Simulation summary

Q: What does r2SCAN meta-GGA give for an In atom (bonded to 4 O; 2.71 Å from the defect) at interstitial H (charge -1; as a hydroxyl; nearest metals Zn at 2.5 Å, In at 2.7 Å, In at 2.7 Å, Ga at 2.9 Å and Ga at 3.6 Å) in amorphous InGaZnO4 of low density (4.75 g/cm³) (remark: such values missed their lab check, which had only other elements; a learned potential made the glass; it may ionize in a larger cell; metals trap two of the electrons, and in HSE06 such forms are almost never as stable as charge +1)?
A: The ¹¹⁵In C_Q is -265 MHz and the η (EFG) is 0.54.

Task: estimate the LDA on r2SCAN+rVV10 geometries result for an m-ZrO2 (111) slab in vacuum (P21/c, 2 cation layers) (clean surface) (remark: not checked against measurements).
Answer: surface energy σ (mean of both faces) 1.49 J m⁻², total energy relative to the bulk m-phase (P21/c) 1151.4 meV per cation and magnitude of the vacuum potential step across the slab 0.00 eV

Task: estimate the r2SCAN meta-GGA result for wurtzite AlN with 33.3% Lu on the cation sublattice ((0001) film, 0% biaxial strain, Al32Lu16N48 SQS cell, homogeneous polarization switching via the h-BN-like structure) (remark: the same calculation in r2SCAN+rVV10 missed its lab check; real films switch at far lower fields).
Answer: forward-switching intrinsic Ec, from the steepest gradient of the energy–polarization path 28.1 MV/cm and intrinsic coercive field from the maximum slope of the switching path, backward 28.2 MV/cm

Task: estimate the DFT-LDA result for Nb-doped polar orthorhombic (Pca2_1) ZrO2 with Nb on 12.5% of the cation sites and compensating vacancies on 3.12% of the cation sites (at zero stress, single quasirandom Zr27Nb4O64 supercell without domain walls, tensor axes: 1 long axis, 3 along P (P = 0 in fluorite)) (remark: not checked against measurements).
Answer: elastic tensor component C44 79 GPa, elastic tensor component C55 87 GPa and elastic tensor component C66 123 GPa

Task: estimate the r2SCAN+rVV10 result for the reaction Ru(EtCp)2 → C14H17Ru* + H* (by C-H scission; Ru(EtCp)2 = bis(ethylcyclopentadienyl)ruthenium) at a full inhibitor layer of trimethoxy(propyl)silane (bound by Si(nPr)(OMe)3 → SiC5H13O2* + CH2O* + ½ H2; 2.0 per nm²) on clean Mo(110) surface (surface cell area 1.54 nm²) (remark: an unconfirmed saddle).
Answer: length of the reacting C–H bond in the transition-state structure 1.51 Å, length of the reacting H–Mo bond in the transition-state structure 1.85 Å and length of the reacting C–Mo bond in the transition-state structure 2.28 Å

Q: What does r2SCAN-D4//ωB97X-D3(BJ) give for gaseous Ga(NMe3) (name: (trimethylamine)gallium) (remark: not checked against measurements)?
A: The first vertical ionization energy is 4.92 eV and the adiabatic ionization energy is 4.85 eV.

Task: estimate the r2SCAN+rVV10//rev-vdW-DF2 result for the sublimation of solid CrO2F2 to gaseous CrO2F2 (4-formula-unit primitive cell of the layered P21/c crystal) (remark: the same calculation in rev-vdW-DF2 missed its lab check on differences between like compounds; the volume may be wrong, to judge by measurements; the crystal's bond lengths may be wrong, to judge by measurements).
Answer: magnitude of the static lattice energy (vibrations neglected) 42.3 kJ mol⁻¹ and Δ_subH at 298 K 37.3 kJ mol⁻¹

Q: What does r2SCAN meta-GGA give for an O atom (bonded to 1 In and 3 Zn; 3.44 Å from the defect) at an O vacancy holding two H (charge 0; as two H on metals; the missing O was bonded to 1 In and 3 Zn; nearest metals Zn at 2.1 Å, Zn at 2.1 Å, Zn at 2.3 Å, In at 2.3 Å and Zn at 3.2 Å) in amorphous In-Zn-O with In:Zn = 1:3 (remark: such values missed their lab check; a learned potential made the glass)?
A: The C_Q(¹⁷O) is 3.54 MHz and the η (EFG) is 0.57.

Task: estimate the ωB97M-V//ωB97X-D3(BJ) result for the gas-phase dissociation Ru(MeCp)(dmpd) → Ru(MeCp) + dmpd (dmpd: 2,4-dimethylpentadienyl) (remark: not checked against measurements).
Answer: energy required to break the bond at T = 0 K 5.13 eV

Task: estimate the r2SCAN-D4//ωB97X-D3(BJ) result for gaseous GaH2(OH) (name: dihydrido(hydroxo)gallium) (remark: not checked against measurements).
Answer: first vertical ionization energy 10.81 eV, adiabatic ionization energy 10.33 eV, electron affinity (adiabatic) 0.27 eV and vertical electron detachment energy of the anion 1.06 eV

Q: What does a collision-limit estimate on r2SCAN-D4//PBE0-D3(BJ) give for the gas-phase reaction TiCp2Cl2 → TiCp2Cl + Cl (remark: not checked against measurements)?
A: The log10 of an upper bound on the high-pressure rate constant in s⁻¹ at 200 °C is -18.2, the log10 of an upper bound on the high-pressure rate constant in s⁻¹ at 300 °C is -12.0 and the log10 of an upper bound on the high-pressure rate constant in s⁻¹ at 400 °C is -7.6.

Q: What does r2SCAN+rVV10 give for the band of the Ge-H stretch of GeH bonded to three Ge (2 modes per cell) at the reacting site before the step SiH3* → SiH* + H2(g) (at two bonded surface atoms (Ge-SiH3 and Ge-H)) on otherwise H-terminated Ge(110) (1.4 nm² surface cell) (remark: not checked against measurements; this method's intensities are noisy on Si and Ge, and weak ones by twofold or more)?
A: The IR band intensity per simulation cell (electric field along the surface normal) is 29 km/mol.